monoclinic ordered Sc2Te0.75Se2.25 (C2), biaxially strained by +4.5% in the (010) plane, cell otherwise fixed by HSE => theoretical band gap 1.45 eV
orthorhombic Zn2GaMg (Pmma), uniaxial ε_[001] = +2%, ε_⊥ = 0 by HSE => theoretical band gap 0.00 eV
orthorhombic CaMn2O3 (Cmmm) by HSE => theoretical band gap 0.00 eV
wurtzite MgTe by r2SCAN+D3(BJ) => theoretical band gap 3.19 eV; vs measured: band gap 3.49 eV (β, wurtzite, direct)
TiCo7 (P-6m2), +1.5% biaxial strain in the (0001) plane by PBEsol+DMFT => theoretical band gap 0.00 eV
rhombohedral GeBi2Te4 (R-3m), -1.2% uniaxial strain parallel to [11-20] by HSE => theoretical band gap 1.05 eV; vs measured: unstrained GeBi2Te4 (R-3m): band gap 0.18 eV
triclinic La4Y3AlO12 (P-1), under biaxial strain of -1.2% in the (100) plane by GW (G0W0@HSE06) => theoretical band gap 6.76 eV
rhombohedral Ta6Pt7 (R-3m) by HSEsol => theoretical band gap 0.00 eV
triclinic NbMoWPt2Si6 (P1) by HSE => theoretical band gap 0.00 eV
orthorhombic ordered GeS0.2Te0.8 (Imm2) by HSE => theoretical band gap 0.63 eV
AuCl3 (P21/c), +2.25% biaxial strain in the (001) plane by rev-vdW-DF2 => theoretical band gap 1.06 eV
tetragonal Mo2Mn (I4/mmm) by GGA-PBEsol (remark: not the ground state) => theoretical band gap 0.00 eV
rhombohedral LaZnSbS (R-3m) by r²SCAN => theoretical band gap 0.00 eV
tetragonal WMnFeGa (P4222), at 10 GPa by LDA => theoretical band gap 0.00 eV
trigonal Ca2Al2Te5 (P-3m1) by rev-vdW-DF2 => theoretical band gap 0.30 eV
cubic Cs2KCoC6N6 (Fm-3m) by WC => theoretical band gap 4.41 eV
trigonal Bi2Se3 (P31c) by GGA-PBEsol => theoretical band gap 0.18 eV; vs measured: Bi2Se3 (tetradymite, R-3m): band gap 0.27 eV (298 K)
MoVTe4 (P-3m1), -1% biaxial strain in the (0001) plane by rev-vdW-DF2 => theoretical band gap 0.00 eV
trigonal Hg2BeSeTe2 (P3m1) by HSE => theoretical band gap 0.50 eV
tetragonal Cu3AlTe4 (I-42m), -1% uniaxial strain parallel to [001] by r²SCAN => theoretical band gap 0.00 eV
Cd2Zn6SeSTe6 (Cm) by HSE => theoretical band gap 1.69 eV
trigonal MgGeZnSe3 (P3m1) by HSE => theoretical band gap 0.55 eV
tetragonal VIr4Ge3 (I4/mmm) by SCAN => theoretical band gap 0.00 eV
rhombohedral GaAl6Sb4As3 (R3m), under biaxial strain of +1.5% in the (0001) plane by HSE => theoretical band gap 0.93 eV